At the r²SCAN level, Ba3LuRuIrO9 in P63mc shows a 5p orbital population per Ba atom (occupied states) of 5.9, a barycentre of the filled part of the Ba 5p band referenced to the valence band edge E_v of -12.12 eV, a 5d orbital population per Lu atom (occupied states) of 1.4, a barycentre of the filled part of the Lu 5d band referenced to the valence band edge E_v of -3.85 eV, a 4f orbital population per Lu atom (occupied states) of 14 and a barycentre of the filled part of the Lu 4f band referenced to the valence band edge E_v of -2.90 eV.